copper (Fm-3m, cubic), (111) cleavage with In replacing Cu atoms at the fracture plane, 6.03 In per nm² or 1 per 3 primitive cells of the plane, neutral cell, cut between atomic planes 2.06 Å apart | r2SCAN+rVV10 on r2SCAN geometries (remark: the same calculation in r2SCAN missed its lab check) | change in relaxed work of separation per In atom (bulk-to-surface segregation energy, negative if embrittling): -1.29 eV | change in relaxed work of separation ΔW_sep/W_sep,0 relative to the pure crystal: -33.3 %